{"formula": "F-decorated V_O near the interface of SiO2 on the polar faces of 4H-polytype SiC", "case": "in a-SiO2 2.6 Å from interface 1, the Si-face 4H-SiC(0001)/a-SiO2 interface", "xc": "r2SCAN", "remark": "one site in one model; shallow levels aren't counted; the passivant doesn't stay bonded at the defect; a nearby site is lower; a lower state of another sort isn't counted", "stable charge state at the VBM of 4H-SiC [e]": 1, "most stable charge state when EF lies at the CBM of 4H-SiC [e]": -1}